First-principles data

At the LDA level, HfNiGe2 (Pmn21) shows an electronic DOS in a window of about ±0.2 eV centered on the Fermi energy of 0.408 states/eV per atom.

At the r²SCAN+rVV10 level, the (010) surface of AlNi₂P (P2₁/c) (slab thickness = 5.4 Å) (remark: doubtful) shows an electronic DOS in a window of about ±0.2 eV centered on the Fermi energy of 0.434 states/eV per atom.

At the PBEsol level, the (11-20) surface of TaAs (P63/mmc) (10.0 Å film) shows an electronic DOS in a window of about ±0.2 eV centered on the Fermi energy of 0.403 states/eV per atom.

At the PBEsol level, a (112̄0)-oriented slab of F₆PdRb (≈8-Å-thick layer with the outermost F substituted by Br, indices in the ordered crystal's lattice basis) (remark: doubtful: the average over energy may be far from the value at the Fermi level itself, and can even change the other way) shows an electronic DOS in a window of about ±0.2 eV centered on the Fermi energy of 0.685 states/eV per atom.

At the r²SCAN level, the (100) surface of Co₂CuNi (I4̄m2) (slab thickness = 3.5 Å) shows an electronic DOS in a window of about ±0.2 eV centered on the Fermi energy of 0.863 states/eV per atom, an electron spin polarization in an energy window around EF of -68.19 % and a max. atomic spin moment ms of 1.972 μ_B.

At the r²SCAN level, a (001)-oriented slab of AuLa (~9 Å thick) shows an electronic DOS in a window of about ±0.2 eV centered on the Fermi energy of 0.981 states/eV per atom.

At the r²SCAN level, Sc4Au3Ge (R-3m) shows an electronic DOS in a window of about ±0.2 eV centered on the Fermi energy of 0.550 states/eV per atom.

According to HISS, a (110) film of Ti4IrCu (about 8 Å thick, with Li for the outermost Cu) has an electronic DOS in a window of about ±0.2 eV centered on the Fermi energy of 0.473 states/eV per atom, an electron spin polarization in an energy window around EF of -3.01 % and a max. atomic spin moment ms of 1.362 μ_B.

According to rVV10, the (101̄0) surface of CuMg₅ (P6̄2m) (slab thickness = 13.8 Å) (remark: doubtful) has an electronic DOS in a window of about ±0.2 eV centered on the Fermi energy of 0.452 states/eV per atom.

At the PBEsol level, the (110) surface of Hf₃Sb (I4̄) (slab thickness = 15.7 Å) shows an electronic DOS in a window of about ±0.2 eV centered on the Fermi energy of 0.870 states/eV per atom.

According to N12, a (100)-oriented slab of Ag₄Al₃ (approx. thickness: 11 Å, orientation: {211} (parent cubic basis)) (remark: doubtful) has an electronic DOS in a window of about ±0.2 eV centered on the Fermi energy of 0.373 states/eV per atom.

According to r²SCAN, the (112̄0) surface of C₂In₂VZr₃ (P3m1) (slab thickness = 8.1 Å) has an electronic DOS in a window of about ±0.2 eV centered on the Fermi energy of 0.612 states/eV per atom.

According to optB88-vdW, the (112̄0) surface of CY₃ (R3̄m) (slab thickness = 7.1 Å) has an electronic DOS in a window of about ±0.2 eV centered on the Fermi energy of 0.965 states/eV per atom.

At the r²SCAN+rVV10 level, the (110) surface of Ga₂Ni₄SrY₂ (C2/m) (slab thickness = 7.6 Å) shows an electronic DOS in a window of about ±0.2 eV centered on the Fermi energy of 0.791 states/eV per atom.

According to BEEF-vdW, a (100)-oriented slab of Al₂Mo₂Ti (≈10-Å-thick layer with the outermost Al substituted by Co, indices in the ordered crystal's lattice basis) has an electronic DOS in a window of about ±0.2 eV centered on the Fermi energy of 0.955 states/eV per atom, an electron spin polarization in an energy window around EF of -11.14 % and a max. atomic spin moment ms of 1.279 μ_B.

At the optB88-vdW level, the (100) surface of LaPtInGa2 (P4/nmm) (4.4 Å film) shows an electronic DOS in a window of about ±0.2 eV centered on the Fermi energy of 0.529 states/eV per atom.